First-principles data

Crystal & Case & Functional & Remark & Result \\
\hline
SiHOC(CH$_{3}$)(CHC(CH$_{3}$)(O)) adsorption on Si-terminated CoSi$_{2}$(111) & - & rev-vdW-DF2 & this method missed its lab check & E$_{f}$ (vs. CH$_{4}$(g), H$_{2}$O(g), SiH$_{4}$(g), H$_{2}$(g)) 3.22 eV \\
perovskite SrTiO3 with 1 Sc for Ti and 1 interstitial H in 4 formula units & lowest arrangement found, stress-free, space group P1, pseudocubic axes a ≤ b ≤ c & PBEsol on r2SCAN+rVV10 geometries & not checked against measurements & mean Born dynamical charge of strontium in the a direction 2.44 e; average Born dynamical charge of Sr along b 2.55 e; mean Z*$_{cc}$(Sr) 2.58 e; mean Born dynamical charge of titanium in the a direction 6.81 e; average Born dynamical charge of Ti along b 6.10 e; mean Z*$_{cc}$(Ti) 5.77 e \\
gas-phase ion-pair formation e⁻ + ZrCl4(py) → ZrCl4⁻ + pyridine⁺ + e⁻ & py: pyridine & B2GP-PLYP-D3(BJ)//ωB97X-D3(BJ) & not checked against measurements & thermodynamic threshold energy at 0 K 8.68 eV \\
(2×1) O/Mo(110) surface (1/2 ML O in 3-fold hollows) with an additional 7.2 adsorbed Cl per nm² & reaction HCl(g) → Cl(surface) + 1/2 H2(g), 1.12 nm² surface cell & RPBE//r2SCAN+rVV10 & r2SCAN+rVV10 missed its lab check; a rebuilt layer, which a real surface needn't reach & ΔE$_{r}$ averaged over coverage from 0 to this value -0.36 eV \\
dissociation of adsorbed CH$_{2}$CC into CHCC* and H* on Al-terminated θ-CuAl$_{2}$(001) & - & rev-vdW-DF2 & - & C–H distance in the transition state, breaking bond 1.60 Å; magnitude of the imaginary vibrational wavenumber at the saddle point, slab kept rigid 1295 cm-1; q$_{Bader}$(ads) at the TS -2.65 e; ZPE correction to the forward barrier -0.21 eV \\
Li + F system (two neutral atoms in free space) & lowest-energy state found, with respect to the isolated atoms & scalar-relativistic MP2 & not checked against measurements & E$_{int}$ at R = 0.05 Å 5698.4 eV; E$_{int}$ at R = 0.07 Å 3667.2 eV; E$_{int}$ at R = 0.2 Å 690.8 eV; E$_{int}$ at R = 0.25 Å 433.2 eV; E$_{int}$ at R = 0.3 Å 285.1 eV; E$_{int}$ at R = 0.35 Å 196.1 eV \\
Si-I & complex of a gold substitutional and a fluorine interstitial, charge +1, spin 1/2, about Cs symmetry, nucleus: Au with 6 Si at 2.44 to 2.91 Å and 1 F at 2.57 Å, part of the defect, 2.46 Å from the atom with the most spin & DFT-HSE06 & - & spin-up minus spin-down electron count in the atom's Voronoi cell 0.118 electrons; local s-channel spin population (PAW-sphere projection) -0.008 electrons; integrated p spin density inside the atomic PAW sphere 0.064 electrons; integrated d spin density inside the atomic PAW sphere 0.026 electrons \\
clean RuAl(110) & surface Al atom (bonded to 6 Ru and 3 Al, and to Co of the adsorbate; level with the adsorbate-free surface's top heavy atom; one of 2 alike) beside intact adsorbed CoCp2, surface coverage 1.00 nm⁻² & r2SCAN ΔSCF on r2SCAN+rVV10 geometries & its lab check passed, but had no case like this; partly dissociated, with a bond stretched by over 18%; its calibration, in a metal, may not carry over; at best metastable, as a reacted form is lower & Al 2p3/2 binding energy (referenced to the Fermi level, calibrated to one measured line) 72.07 eV \\